Simulation summary

diamond cubic Si [Fd-3m], Se on Si's site next to a vacancy of Si, charge +1, spin 1/2, about Cs symmetry, nucleus: Si with 4 Si at 2.35 to 2.36 Å, 5.92 Å from the atom with the most spin, mean of 2 alike by r2SCAN on HSE06 geometries -> Voronoi spin population of the atom 0.016 electrons
4H-SiC [P63mc], Fe on Si's site, 4H polytype, charge -2, spin 2, on the hexagonal site of Si, about Cs symmetry, nucleus: Si with 4 C at 1.82 to 1.91 Å, 3.07 Å from the atom with the most spin, mean of 2 alike, the higher in isotropic coupling's size of 2 such by hybrid DFT (HSE06) (remark: sensitive to the k-mesh) -> Voronoi spin population of the atom 0.013 electrons, site-projected net spin of s character (PAW sphere) 0.002 electrons, spin-up minus spin-down p occupation in the atom's PAW sphere 0.004 electrons, Nd↑ − Nd↓ in the atom's PAW sphere 0.002 electrons